{"compound": "LaZrC", "space_group": "#59", "method": "GGA-PBEsol", "remark": "without LO-TO splitting", "highest-frequency Γ mode without LO–TO splitting [cm^-1]": 513}
{"compound": "MgCdZn3Se5", "space_group": "#160", "method": "r²SCAN", "remark": "without LO-TO splitting", "highest-frequency Γ mode without LO–TO splitting [cm^-1]": 320}